GGA-PBEsol run on Zr₅C₃Sn₂ (C2/m), substitutional B on the C site (site 2 of 2), 1 in every 9 substituted (remark: doubtful) finished: energy of substitution = 0.9 eV
r²SCAN run on BaPdGe₂(112̄0) surface (R3̄m), 4.3 Å thick layer (remark: doubtful) finished: work function Φ = 3.0 eV